rev-vdW-DF2 run on formation of CH₃CH(CH₃)CH₃* and Rh(CO)₂* from Rh(CH₃CH(CH₂)CH₃)(CO)₂* and H* on the Al/Rh-terminated (110) facet of RhAl finished: r(Rh···C) of the scissile bond in the transition structure = 2.21 angstrom, transition-state C–H distance for the bond being formed = 2.00 angstrom, magnitude of the TS imaginary frequency with the slab atoms held fixed = 189 cm⁻¹, net Bader charge on the adsorbate in the activated complex = -0.94 e, zero-point energy correction to the forward activation energy = 0.03 eV
rev-vdW-DF2 run on the reaction Rh(cyclo[C(CHCH3)CHCHCHCH])(chd)* → Rh(chd)* + cyclo[C(CHCH3)CHCHCHCH]* on Rh(211), chd: 1,3-cyclohexadiene finished: r(Rh···C) of the scissile bond in the transition structure = 2.44 angstrom, magnitude of the TS imaginary frequency with the slab atoms held fixed = 80 cm⁻¹, net Bader charge on the adsorbate in the activated complex = -0.31 e, zero-point energy correction to the forward activation energy = -0.05 eV